Calculated properties

Q: What does r2SCAN+rVV10 give for the reaction O-GaEt2* + NH2 → O-GaEt(CH2CH2)* + NH3 (hydrogen abstraction by a radical; following O-H* + GaEt3 → O-GaEt2* + C2H6; the grafted Ga is bonded to one O and one OH of the surface) on α-cristobalite SiO₂(101) surface with 4.9 single silanol groups/nm² (simulation cell of area 1.63 nm²)?
A: The ZPE correction to the activation energy relative to the adsorbed state is -0.05 eV, the zero-point energy correction to the transition-state energy relative to the separated reactants is 0.04 eV and the vibrational zero-point energy of the separated products relative to the separated reactants is 0.02 eV.